Calculated properties

* Tl recoil in InP under −2% strain: VASP (LDA) displacement threshold 11.2 eV, energy of the Frenkel pair 4.77 eV, barrier against return 0.426 eV, pair's relaxation volume -14.8 Å³
* Hg recoil in GaP under +1.5% strain: VASP (LDA) displacement threshold 9.54 eV, barrier against return 0.0370 eV, pair's relaxation volume -1.28 Å³
* Cd recoil in AlP under +0.2% strain: VASP (LDA) displacement threshold 9.15 eV, least electron energy that displaces 349 keV, energy of the Frenkel pair 4.79 eV, barrier against return 0.385 eV
* Hg recoil in InP under +1% strain: VASP (LDA) displacement threshold 7.42 eV, least electron energy that displaces 466 keV, barrier against return 0.234 eV, pair's relaxation volume -6.79 Å³
* Hg recoil in InAs under −2% strain: VASP (LDA) displacement threshold 7.22 eV, barrier against return 0.333 eV, pair's relaxation volume -19.8 Å³
* Ge recoil in GaAs under +1.5% strain: VASP (LDA) displacement threshold 8.23 eV, barrier against return 0.591 eV, pair's relaxation volume 1.88 Å³
* crystalline germanium at +1.5% lattice strain with one Ge atom knocked off its site: VASP (LDA) displacement threshold 7.13 eV, least electron energy that displaces 198 keV, barrier against return 0.567 eV, pair's relaxation volume -1.74 Å³
* Hg knocked out of AlAs at −2.5% strain: PBEsol Born-Oppenheimer dynamics displacement threshold 6.34 eV
* Sn recoil in InAs under +1% strain: VASP (LDA) displacement threshold 9.15 eV, barrier against return 0.673 eV, pair's relaxation volume -7.19 Å³
* Tl recoil in InAs under −2% strain: PBEsol Born-Oppenheimer dynamics displacement threshold 6.88 eV
* Cd knocked out of GaAs at −1% strain: VASP (LDA) displacement threshold 8.49 eV, barrier against return 0.380 eV, pair's relaxation volume -9.58 Å³
* In knocked out of GaAs at +2% strain: VASP (LDA) displacement threshold 9.82 eV, energy of the Frenkel pair 4.59 eV, barrier against return 0.286 eV, pair's relaxation volume -1.60 Å³
* In recoil in GaP under +2% strain: VASP (LDA) displacement threshold 11.6 eV, energy of the Frenkel pair 5.77 eV, barrier against return 0.243 eV, pair's relaxation volume 0.0889 Å³
* Ga recoil in GaP under +1.5% strain: VASP (LDA) displacement threshold 8.94 eV, energy of the Frenkel pair 5.44 eV, barrier against return 0.365 eV, pair's relaxation volume 0.402 Å³
* Sn knocked out of SiC at −2% strain: VASP (LDA) displacement threshold 41.2 eV, least electron energy that displaces 1080 keV, barrier against return 0.291 eV, pair's relaxation volume 15.9 Å³
* Tl knocked out of GaAs at +1.5% strain: VASP (LDA) displacement threshold 11.0 eV, least electron energy that displaces 633 keV, energy of the Frenkel pair 4.97 eV, pair's relaxation volume -0.595 Å³